compound  space group  system  functional  remark  result
TaSiC₂  P3m1  arsenic-for-carbon substitution (next to 1 Si and 3 Ta), 1 in every 16 substituted  PBEsol  -  electronic density of states near the Fermi level (within about 0.4 eV) 0.279 states/eV per atom
Sr₂Si (distrontium silicide)  Pnma  (010) surface plane, t_film = 5.1 Å  RPBE  doubtful: it includes the strain energy of another functional's geometry  surface energy per unit area 0.53 J m⁻²
Y6GaB2Pb  P4/mmm  -  PBE  -  electronic density of states near the Fermi level (within about 0.4 eV) 0.574 states/eV per atom
Ga₄Se₃S  P3m1  mercury-for-gallium substitution (site 2 of 4), 1 in every 16 substituted  PBE+D3(BJ)  doubtful: the moment doesn't fit the electron count, so bands are partly filled on this k-mesh  total spin magnetic moment of the cell 0.554 μ_B; maximum atom-resolved spin moment 0.028 μ_B
TiNi3-type ThPd₃  -  -  PBEsol  -  electronic density of states near the Fermi level (within about 0.4 eV) 0.228 states/eV per atom
VTaC₂  P4/mmm  -  PBEsol  -  bulk modulus 329 GPa
Hf4CN3  R-3m  P substituting for N (site 1 of 2), 1 in 12  LDA  -  electronic density of states near the Fermi level (within about 0.4 eV) 0.247 states/eV per atom
Ti₂SiGe  Pmmm  indium-for-germanium substitution, 1 in every 8 substituted  PBEsol  -  unit cell dimension a 3.656 Å; b lattice parameter 3.797 Å; c-axis lattice parameter 4.333 Å; mean dopant–neighbour distance over the 12 closest atoms 2.822 Å; relative change in volume per atom 1.134 %
In₂GaN₃  Cmc2₁  (100) surface plane, t_film = 5.2 Å  HSE06@PBE  -  computed bandgap 1.10 eV
CoPd₂Ni  Pmm2  (110) surface plane, t_film = 4.3 Å  RPBE  -  computed bandgap 0.00 eV
hafnon (hafnium silicate)  -  (110) surface plane, t_film = 9.3 Å  HSE06@PBE  -  ionisation energy 9.18 eV
InGa2AlO6  Cm  -  AM05  doubtful: it includes the strain energy of another functional's geometry  E_mix (ref. Ga₃AlO₆ and In₃AlO₆, both Cm) -10.91 meV atom⁻¹